Simulation summary

formula, space group, system, method, typical distance from Re to the nearest Re [Å], typical distance from Re to the nearest Sc [Å], typical distance from Re to the nearest Al [Å], typical distance from Sc to the nearest Sc [Å], typical distance from Sc to the nearest Al [Å], typical distance from Al to the nearest Al [Å]
Al3Sc, Pm-3m, "random substitution of aluminum by rhenium, Al-site fraction 4%, overall site fraction 2.9/100", PBEsol, 5.15, 2.86, 2.75, 4.05, 2.86, 2.86